Q: What does r2SCAN+rVV10 give for the reaction HfCl4 → HfCl3* + Cl* on clean Ru(0001) surface (1.01 nm² cell) (remark: not checked against measurements)?
A: The E(adsorbed products) − E(separated reactants) is -2.92 eV.

Task: estimate the r2SCAN+rVV10//rev-vdW-DF2 result for the reaction SiI* → I* + Si* on Mo(321) (remark: not checked against measurements).
Answer: surface reaction energy ΔE, each adsorbate in its own cell -2.47 eV